{"compound": "Ba2InPaS6", "space_group": "P21/c", "method": "HSE", "calculated band gap [eV]": 2.7}
{"compound": "Pd₂H₃", "space_group": "R3̄c, #167", "method": "r²SCAN", "calculated band gap [eV]": 0.0}
{"compound": "Cd3ZnS4", "space_group": "I-42m", "method": "G0W0 with spin-orbit coupling", "calculated band gap [eV]": 2.5}
{"compound": "SnSb2Te4", "space_group": "P2/m", "method": "r²SCAN+rVV10", "remark": "without spin-orbit coupling", "calculated band gap [eV]": 0.0}
{"compound": "Be2TeSe", "space_group": "I-42d", "method": "HSE06+D3", "calculated band gap [eV]": 2.8}
{"compound": "GaIn₂Cu₃Se₆", "space_group": "C2, #5", "method": "r²SCAN", "calculated band gap [eV]": 0.2}
{"compound": "tantalum oxytrifluoride", "space_group": "Immm, #71", "method": "HSE", "calculated band gap [eV]": 4.5}
{"compound": "Zn7CoTe8", "space_group": "P-4m2", "method": "HSE", "calculated band gap [eV]": 2.1}
{"compound": "Nb₃Hf", "space_group": "Fm3̄m, #225", "method": "r²SCAN", "calculated band gap [eV]": 0.0}
{"compound": "Zr₈Pb₃Ca₅O₂₄", "space_group": "Pmc2₁, #26", "method": "HSE", "calculated band gap [eV]": 4.5}
{"compound": "SnBaGePN₅", "space_group": "P2₁2₁2₁, #19", "method": "HSE", "calculated band gap [eV]": 3.0}
{"compound": "CsMnH3", "space_group": "P63/mmc", "method": "r²SCAN", "calculated band gap [eV]": 1.2}
{"compound": "GaAuZn₂Te₄", "space_group": "I4̄2m, #121", "method": "r²SCAN+rVV10", "calculated band gap [eV]": 0.8}
{"compound": "Rb2AgSbTe4", "space_group": "I-42m", "method": "HSE", "calculated band gap [eV]": 1.0}
{"compound": "lead dioxide", "space_group": "I4/m, #87", "method": "G0W0 with spin-orbit coupling", "calculated band gap [eV]": 1.4, "observed": "PbO2 (β, P42/mnm): optical gap = 1.7 eV"}
{"compound": "W₄Li₂O₈I₃Br₇", "space_group": "P1̄, #2", "method": "G0W0 with spin-orbit coupling", "calculated band gap [eV]": 1.2}
{"compound": "Zn2SiS2", "space_group": "R3m", "method": "r²SCAN", "calculated band gap [eV]": 1.7}
{"compound": "HfPtO₄", "space_group": "Cmmm, #65", "method": "HSE", "calculated band gap [eV]": 2.2}
{"compound": "ordered inverse spinel magnesium orthostannate", "space_group": "P4₁22, #91", "method": "HSE", "calculated band gap [eV]": 4.8}
{"compound": "PdGeTe", "space_group": "P2₁3, #198", "method": "HSE", "calculated band gap [eV]": 0.0}
{"compound": "MoYB₄", "space_group": "Pbam, #55", "method": "G0W0 with spin-orbit coupling", "calculated band gap [eV]": 0.4, "observed": "band gap = 0.28 eV (resistivity vs temperature)"}
{"compound": "SnNaN", "space_group": "R3m, #160", "method": "HSE06+D3", "calculated band gap [eV]": 2.1}
{"compound": "SnZrTe₃", "space_group": "Pnma, #62", "method": "HSE", "calculated band gap [eV]": 0.7}
{"compound": "Ga2AlAs3", "space_group": "Imm2", "method": "HSEsol", "calculated band gap [eV]": 1.9}
{"compound": "Hf3Zr4TiO16", "space_group": "I-4m2", "method": "r²SCAN", "calculated band gap [eV]": 4.0}
{"compound": "Sc₄MgLi₂Ge₂Si₆O₂₄", "space_group": "P1̄, #2", "method": "HSE", "calculated band gap [eV]": 6.3}
{"compound": "GeIrSe", "space_group": "Pbca, #61", "method": "DD-RSH-CAM with spin-orbit coupling", "calculated band gap [eV]": 1.1}
{"compound": "Ge4Te3Se", "space_group": "Pm", "method": "HSE", "calculated band gap [eV]": 0.7}
{"compound": "cubic GeTe", "space_group": "Fm-3m", "method": "HSE", "calculated band gap [eV]": 0.4, "observed": "GeTe (amorphous): optical gap = 0.7 eV (298 K, Tauc extrapolation, optical absorption)"}
{"compound": "Ta₃BiS₆", "space_group": "P6₃22, #182", "method": "r²SCAN", "calculated band gap [eV]": 0.0}
{"compound": "NaSbSe₂", "space_group": "C2/c, #15", "method": "G0W0 with spin-orbit coupling", "calculated band gap [eV]": 1.4, "observed": "NaSbSe2 (Fm-3m): band gap = 1.3 eV (298 K, approximate)"}
{"compound": "PbFCl-type barium hydride chloride", "method": "HSE", "calculated band gap [eV]": 4.4}